Simulation summary

compound  space group  case  method  remark  calculated lowest direct bandgap [eV]  experimental value
Bi4Sb2STe8  C2/m  sheet, 1 layer  HSE06 hybrid DFT  -  1.458  -
(100) Zn5SeTe4 surface  I-4  18.9 Å film  HSE06@PBE  -  2.016  -
(010) GaBO2S surface  Ima2  13.5 Å film  HSE06@PBE  -  2.252  -
(110) NiVSi surface  F-43m  7.8 Å film  DFT (PBE)  doubtful: the gap is so narrow that the bands may be crossed or inverted  0.035  -
rutile MgF2  P42/mnm  (110) surface, 16.4 Å film  PBE0  -  8.960  bulk MgF2 (P42/mnm): optical gap 11.8 eV (single crystal, approximate one-photon absorption edge)
wurtzite AlN  P63mc  (10-10) surface, 10.8 Å film  PBEsol+D3(BJ)  -  2.727  bulk AlN (2H, P63mc): band gap 6.2 eV (300 K)
(11-20) LiBSe2 surface  P3m1  7.0 Å film  HSE06@PBE  -  2.428  -
HfSiO4 (hafnium(IV) silicate)  Cmmm  -  HSE06@PBE  -  3.767  -
Sn2GeSi  R3m  -  HSEsol  -  0.478  -
Zn3SSe2  P63mc  -  HSEsol  -  2.314  -
MgO (magnesium monoxide)  -  (110) slab, 19.3 Å film  PBE0@PBE  -  4.514  bulk MgO (rocksalt, Fm-3m): band gap 7.5 eV (direct)
(100) SnMg2SiN4 surface  I-4  4.7 Å film  HSE06@PBE  -  1.728  -